First-principles data

Calculations on HfI4 adsorbed on a full inhibitor layer of ethanol (bound by EtOH → C2H5O* + ½ H2; 4.7 per nm²), less one molecule per cell, on bare Cu(111) (1.48 nm² cell, gas at 10 Pa) with transition-state theory on optB88-vdW//r2SCAN+rVV10 (remark: not checked against measurements; the inhibitors move aside, over an unknown barrier; with estimated vibrations) yield a common logarithm of the fraction of sites occupied by the intact molecule at equilibrium at 250 °C, disregarding reactions of 0.0.
With r²SCAN, we obtain for a Zn atom (bonded to 4 O; 3.62 Å from the defect) at an O vacancy holding two H (charge +2; as one H on metal and a hydroxyl; the missing O was bonded to 3 In; nearest metals In at 2.1 Å, In at 2.2 Å, In at 2.9 Å, Zn at 3.5 Å and In at 3.6 Å) in amorphous In-Zn-O with In:Zn = 1:5 (remark: not checked against measurements; a learned potential made the glass; without the cell's charged background, about 0.2 eV higher per unit of positive charge; with the core hole its sign may differ) a Zn 1s binding energy shift in the initial-state approximation, relative to the Zn mean in the pristine film of -0.22 eV and an initial-state contribution to the Zn 1s binding energy shift, referenced to the same atom with no defect present of 0.07 eV.
With DFT-LDA, we obtain for Sr-doped polar orthorhombic HfO₂ (Pca2₁) with Sr on 6.25% of cation sites, compensating vacancies on 3.12% of O sites, and the dopants filling adjacent cation planes normal to b in turn (stress-free, Hf30Sr2O62 cell, uniform polarization reversal with oxygen crossing the cation planes, through Pbcm) (remark: the same calculation in r2SCAN+rVV10 missed its lab check; real films switch at far lower fields) an E_c,int from the path's maximum slope, forward direction of 25.2 MV/cm and an E_c,int from the path's maximum slope, backward direction of 25.3 MV/cm.
With DD-PBE0, we obtain for a single O₂ molecule in an interstitial position in amorphous 1:1 In-Zn oxide (at a site beside a void where it rests at charge 0 as a triplet O2 molecule, with O bonded to no metal, and O bonded to no metal, Fermi level at the conduction band minimum, against O2 gas) (remark: a learned potential made the glass; not checked against measurements, and a related check on crystals missed; without dispersion; one site in one model) a defect formation energy E^f[X^q] for q = 0 of 2.63 eV, a defect formation energy E^f[X^q] for q = -1 of 0.26 eV and a defect formation energy E^f[X^q] for q = -2 of 0.01 eV.
With HSE06 (partly with r2SCAN force constants) + T-matrix and Boltzmann transport, we obtain for La_Si in 4H-SiC (4H polytype, quasi-cubic (k) Si site, charge -1, no free-carrier scattering, 1e20 defects/cm³) (remark: the same calculation in r2SCAN missed its lab check on dopants that give free carriers; the defect's scattering is probably a little low; from a small supercell, whose images affect the defect strongly) a mean phonon-defect scattering rate at 2 THz (force-constant perturbation only) of 1.0 ns⁻¹, a mean phonon-defect scattering rate at 3 THz (force-constant perturbation only) of 7.7 ns⁻¹, a mean phonon-defect scattering rate at 4 THz (force-constant perturbation only) of 68 ns⁻¹, a mean phonon-defect scattering rate at 6 THz (force-constant perturbation only) of 260 ns⁻¹, a mean phonon-defect scattering rate at 8 THz (force-constant perturbation only) of 130 ns⁻¹ and a mean phonon-defect scattering rate at 12 THz (force-constant perturbation only) of 67 ns⁻¹.
Calculations on Rhᵢ in alpha-GaN (net spin 0 μB at charge +3 and 1 μB at charge +2) with HSE06 + one-dimensional multiphonon theory (remark: the repulsion is overstated; such values missed their lab check badly, and real capture can be far faster) yield a hole-capture cross section of the +2 charge state at 300 K, direct multiphonon process of 1.9e-20 cm², a hole-capture cross section of the +2 charge state at 150 K, direct multiphonon process of 1.1e-21 cm², a hole-capture cross section of the +2 charge state at 450 K, direct multiphonon process of 6.9e-20 cm², a hole capture coefficient C_p at 300 K by direct multiphonon capture, initial charge state +2 of 1.9e-13 cm³/s and a thermal activation energy of σ_p near 300 K, hole capture by the defect in charge state +2 of 0.09 eV.
With LAK, we obtain for RhGe in #62 (r2SCAN structure, axes b < a < c) a ballistic conductance per unit area across the (001) plane of 0.438 ×10¹⁵ S/m², a ballistic conductance per unit area across the (100) plane of 0.310 ×10¹⁵ S/m², a ballistic conductance per unit area across the (010) plane of 0.775 ×10¹⁵ S/m², a ballistic conductance per unit area across the (110) plane of 0.688 ×10¹⁵ S/m², a ballistic conductance per unit area across the (101) plane of 0.356 ×10¹⁵ S/m² and a ballistic conductance per unit area across the (011) plane of 0.715 ×10¹⁵ S/m².
With r²SCAN, we obtain for an O atom (bonded to 2 Ga and 1 Zn; to 2 In, 1 Ga and 1 Zn without the defect; 3.60 Å from the defect) at an O vacancy holding one H (charge -1; as H on metal; the missing O was bonded to 2 In and 1 Ga; nearest metals In at 1.9 Å, Ga at 2.1 Å, In at 2.3 Å, Zn at 2.7 Å and Zn at 3.2 Å) in amorphous In-Ga-Zn oxide (In:Ga:Zn = 2:1:1) (remark: such values missed their lab check; a learned potential made the glass; it may ionize in a larger cell; metals trap two of the electrons, and in HSE06 such forms are almost never as stable as charge +1; the sign means little, as η is near 1) a C_Q(¹⁷O) of 3.76 MHz and an asymmetry parameter of the nuclear quadrupole interaction of 0.91.